Calculated properties

(001)-oriented polar orthorhombic Hf<sub>0.5</sub>Zr<sub>0.5</sub>O<sub>2</sub> (space group Pca2_1) between short-circuited oxygen-terminated RuO<sub>2</sub>(100) electrodes (8 cation planes thick, ordered alloy, rutile RuO2 strained to fit the film, abrupt single-domain model, polarization counted from cubic fluorite, with 1/2 O added and 1/2 H added for each outermost cation at its top interface, polarized away from the top interface, planes counted from the interface that the polarization points away from) was studied in r2SCAN+rVV10 (remark: not checked against measurements; the film became distorted at an interface), where its out-of-plane polar cation-anion offset in cation plane 1 equals -0.01 Å, its out-of-plane polar cation-anion offset in cation plane 2 equals 0.14 Å, its out-of-plane polar cation-anion offset in cation plane 3 equals 0.18 Å, its out-of-plane polar cation-anion offset in cation plane 4 equals 0.19 Å, its out-of-plane polar cation-anion offset in cation plane 5 equals 0.19 Å and its out-of-plane polar cation-anion offset in cation plane 6 equals 0.18 Å. Within DD-r2SCAN, Ti on Mg's site next to a vacancy of Mg in MgO (space group Fm-3m) (in its lowest form at each charge) (remark: the supercell may bias an open shell's anisotropy; not checked against measurements) is found to have a slope of the formation energy with tensile biaxial strain in the (001) plane (charge -2, Fermi level at the valence band top, minimum over orientations) of -144 meV/%, a slope of the formation energy with tensile biaxial strain in the (001) plane (charge -2, Fermi level at the valence band top, maximum over orientations) of -103 meV/%, a slope of the formation energy with tensile strain under uniaxial stress along [110] (charge -2, Fermi level at the valence band top, minimum over orientations) of -67 meV/% and a slope of the formation energy with tensile strain under uniaxial stress along [110] (charge -2, Fermi level at the valence band top, maximum over orientations) of -41 meV/%. Within rev-vdW-DF2, Cl/θ-TaN(0001) (single adatom, clean Ta-terminated surface) is found to have a distance to the nearest Ta atom (at its lowest site) of 2.53 Å, a height above the clean surface's outermost atom (at its lowest site) of 1.83 Å, a Bader charge (at its lowest site) of -0.66 e and a magnitude of its Hirshfeld spin moment (at its lowest site) of 0.00 μB. An In atom (bonded to 5 O; 3.38 Å from the defect) at interstitial H (charge +1; as a hydroxyl; nearest metals In at 2.6 Å, Ga at 2.7 Å, In at 2.7 Å, In at 3.3 Å and In at 3.4 Å) in a-In–Ga–Zn–O with cation ratio In:Ga:Zn = 10:1:1 was studied in DFT-r2SCAN (remark: not checked against measurements; a learned potential made the glass; includes a lasting rearrangement of the glass; without the cell's charged background, about 0.2 eV higher per unit of positive charge; with the core hole its sign may differ), where its initial-state In 1s binding-energy shift (relative to its element's mean in the defect-free film) equals -0.11 eV and its initial-state In 1s binding-energy shift (relative to the same atom without the defect) equals 0.02 eV. Within ωB97M-V//r2SCAN+rVV10, the etch step *PH2 + *PH → *P + PH3(g) (PH3 forming from PH2 and a neighbouring PH; once the site has reacted with 3 HCl) on bare (110) facet of InP (1.47 nm² cell) (remark: not checked against measurements; other bonds change too; the initial surface may have a lower form; the reference surface relaxed to a lower form) is found to have a reaction energy (to the separated products, at the best site found) of 0.92 eV. An In atom (bonded to 6 O; 3.77 Å from the defect) at an O vacancy (charge 0; the missing O was bonded to 3 In; nearest metals In at 1.8 Å, In at 1.9 Å, In at 2.4 Å, Zn at 3.0 Å and In at 3.8 Å) in amorphous In-Zn oxide (In:Zn = 5:1) was studied in DFT-r2SCAN (remark: not checked against measurements; a learned potential made the glass; with the core hole its sign may differ), where its initial-state In 1s binding-energy shift (relative to its element's mean in the defect-free film) equals -0.22 eV and its initial-state In 1s binding-energy shift (relative to the same atom without the defect) equals -0.01 eV. Within DFT-HSE06, calcium incorporated on the lead sublattice (Ca<sub>Pb</sub>) in ordered PbZr<sub>0.5</sub>Ti<sub>0.5</sub>O<sub>3</sub> (space group R3m) (on the 3a site with 9 O neighbours at a mean 2.77 Å) (remark: this charge state isn't settled) is found to have a distance from the Ca atom to its nearest neighbour, O (charge 0) of 2.39 Å and a displacement of the Ca atom from the lattice site (charge 0) of 0.27 Å. Within DFT-r2SCAN, cleavage on the (10-10) plane of BN (space group P63mc) (wurtzite structure, cut between atomic planes 1.47 Å apart, with B and N outermost on both sides) (remark: not checked against measurements) is found to have a relaxed work of separation (both faces together, in the 1×1 cell) of 4.21 J/m², a rigid work of separation (both faces together, unrelaxed) of 8.40 J/m², a peak traction (in rigid separation) of 82.5 GPa, an opening at the peak traction of 0.41 Å and a rigid work of separation per broken bond of 2.81 eV. the Σ5 (670)/(9-20)[001] asymmetric tilt grain boundary in fcc Rh was studied in PBEsol + Landauer transport (remark: the same calculation in r2SCAN missed its lab check), where its specific resistance equals 0.456 fΩ m², its mean electron reflection probability (incident from the (670) grain) equals 51.0 %, its mean electron reflection probability (incident from the (9-20) grain) equals 52.0 % and its Landauer conductance per area equals 1.129 ×10¹⁵ S/m². the acid dissociation [Hf(HPO<sub>4</sub>)(H<sub>2</sub>O)<sub>6</sub>]²⁺ ⇌ [Hf(HPO<sub>4</sub>)(OH)(H<sub>2</sub>O)<sub>4</sub>]⁺ + H<sub>2</sub>O + H⁺ in water (ligand, in any protonation state: phosphate) was studied in ωB97M-V/SMD//B3LYP-D4 with 12 explicit outer waters (remark: this method missed its lab check; the method's mean absolute error on like measurements is 1.6 log units), where its pKa at 25 °C equals 1.6 and its standard Gibbs energy of reaction at 25 °C equals 8.9 kJ/mol. gaseous GaHF (name: fluorohydridogallium) was studied in binary-encounter-Bethe (BEB) theory on G0W0 levels//ωB97X-D3(BJ) (remark: this method missed its lab check), where its peak total electron-impact ionization cross section equals 4.82 Å². The etch step CHF3(g) → CHF2 (on 1 As) + F (on 1 In) (CHF3 breaking its C-F bond) on unpassivated InAs(110) surface (1.57 nm² cell) was studied in r2SCAN+rVV10, where its F-C distance at the transition state (a bond that the reaction breaks) equals 1.95 Å and its lower bound on the transition state's imaginary frequency equals 550 cm-1. Within LAK on r2SCAN geometries, the F-43m phase of BP with Be-for-B substitution at 3.12% of the B positions (doping level 1.3×10²¹ cm⁻³) (periodic array of neutral dopants, at the undoped r2SCAN lattice, no spin-orbit coupling) (remark: not checked against measurements) is found to have a Fermi level below the valence band edge (undoped host with as many holes in jellium) of 0.359 eV. An In atom (bonded to 5 O and 1 H; to 5 O without the defect; 2.24 Å from the defect) at an O vacancy with one H 4.1 Å away (charge -1; as H on metal; the missing O was bonded to 2 Ga and 1 Zn; the metals nearest to the vacant site are In at 2.0 Å, In at 2.1 Å, In at 2.4 Å, Ga at 2.8 Å and Ga at 3.5 Å) in amorphous InGaZnO4 was studied in LAK on r2SCAN geometries (remark: such values missed their lab check, which had only other elements; a learned potential made the glass; it may ionize in a larger cell; metals trap two of the electrons, and in HSE06 such forms are almost never as stable as charge +1), where its quadrupole coupling C_Q of ¹¹⁵In equals -166 MHz. Within r2SCAN-D4//ωB97X-D3(BJ), the gas-phase dissociation MgCl(NiPr2) → MgCl + NiPr2 (remark: not checked against measurements) is found to have a bond dissociation energy at 0 K of 2.82 eV. Nb in place of one Si atom in the top plane of the Ni/Si-terminated NiSi(010) surface (axes b < a < c) was studied in rev-vdW-DF2 (remark: this method missed its lab check on pure metals), where its substitution energy (Nb taken from solid Nb, Si returned to solid Si) equals 1.25 eV and its segregation energy (from the like site 5.0 Å deep, negative if this site is favored) equals -0.69 eV. Within PBEsol on r2SCAN geometries, vacancy-mediated migration of magnesium in hafnium diboride (HfB<sub>2</sub>) (space group P6/mmm) (on Hf's site, paired with a vacancy of Hf, rich limits set by the pure elements or spontaneous vacancies, ignoring other compounds) (remark: the same calculation in r2SCAN missed its lab check; may not be converged with the cell's size; diffusion in real samples may be far faster) is found to have an activation energy of diffusion with equilibrium vacancies (Hf-rich) of 11.34 eV and an activation energy of diffusion with equilibrium vacancies (B-rich) of 8.11 eV. Within HSE06 on r2SCAN geometries, CdTe (F-43m) with Br on 3.12% of the Te sites (4.5×10²⁰ cm⁻³) (periodic array of neutral dopants, at the undoped r2SCAN+rVV10 lattice, no spin-orbit coupling) (remark: not checked against measurements) is found to have a Fermi level above the conduction band edge (undoped host with as many electrons in rigid bands) of 1.035 eV and a density of states at the Fermi level (undoped host with as many electrons in rigid bands) of 1.6e+21 per eV per cm³. a Si vacancy near the interface of SiO2 on Si(001) under 1.5% biaxial tension (2.1 Å into the Si from interface 1, at a site bonded to 4 Si) was studied in DFT-HSE06 (remark: one site in one model; the defect moves or rebonds away from this site; includes a wider rearrangement of the stack; its rebonding leaves an atom further out short of a bond; this method missed its lab check), where its transition level above valence band of amorphous SiO2 (0/-1) equals 4.14 eV and its transition level below conduction band of amorphous SiO2 (0/-1) equals 3.33 eV. Within DD-RSH-CAM, rhenium incorporated on the gallium sublattice (Re<sub>Ga</sub>) in ordered Ga<sub>0.125</sub>Al<sub>0.875</sub>N (space group Cm) (an ordered alloy) (remark: spin-orbit coupling matters here, and is left out; less sure for a partly filled d or f shell; a charge may not be stable) is found to have a transition level above valence band (-1/-2) of 5.91 eV and a transition level below conduction band (-1/-2) of 0.07 eV. Within r2SCAN on HSE06 geometries, the tantalum-vacancy pair (Ta<sub>Zr</sub>–V<sub>O</sub>) in monoclinic zirconia (space group P2<sub>1</sub>/c) (charge 0, spin 1/2, on the O site with 4 Zr at a mean 2.21 Å, about C1 symmetry, nucleus: Ta with 6 O at 2.03 to 2.22 Å, part of the defect and with the most spin) is found to have a net spin on the atom (in its Voronoi cell) of 0.560 electrons. Within r2SCAN ΔSCF on r2SCAN+rVV10 geometries, an N atom (in C8H24N4Ta; bonded to 2 C and Ta, and to Al of the surface; one of 2 alike) of reacted Ta(NMe2)5 (split into C8H24N4Ta (on Al and N) and C2H6N (on Al)) on clean AlN(10-10) slab (coverage 0.59 per nm²) (remark: not checked against measurements; other products may be lower) is found to have a core-level N 1s binding-energy shift (relative to N bonded to 2 C and Ta in gaseous Ta(NMe2)5, a mean over 5 such atoms) of 1.30 eV, an initial-state part of the N 1s shift (relative to N bonded to 2 C and Ta in gaseous Ta(NMe2)5, a mean over 5 such atoms) of 2.16 eV and a final-state (screening) part of the N 1s shift (relative to N bonded to 2 C and Ta in gaseous Ta(NMe2)5, a mean over 5 such atoms) of -0.86 eV. Within DFT-r2SCAN, substitutional Ru on Cu sites at the (112)[1-10] symmetric tilt grain boundary of θ-phase CuAl<sub>2</sub> (one solute atom per 0.83 nm²) (remark: not checked against measurements; the fracture surfaces are metastable) is found to have a Rice-Wang change in the work of separation per solute atom (negative if embrittling) (solute at its most stable site on either fracture surface) of 0.63 eV, a change in the work of separation per area (solute at its most stable site on either fracture surface) of 0.12 J/m² and a free-surface segregation energy from a substitutional site in bulk CuAl2 (negative if bound) (solute at its most stable site on either fracture surface) of -0.27 eV. An ordered monolayer of the carboxylic acid C5H10O2 (R-COOH → RCOO* + H*, R = butyl, H* on a surface anion) on unmodified Cu<sub>2</sub>O (111) surface (4.84 molecules per nm², 3 per cell) was studied in rev-vdW-DF2 (remark: this kind of calculation missed its lab check; a non-stoichiometric surface may be more stable; not every molecule is bonded to the surface; protons moved, so the layer isn't quite the equation's product; includes a rearrangement of the surface), where its monolayer thickness (from the uncoated surface's top atom to the molecules', not counting H) equals 6.3 Å.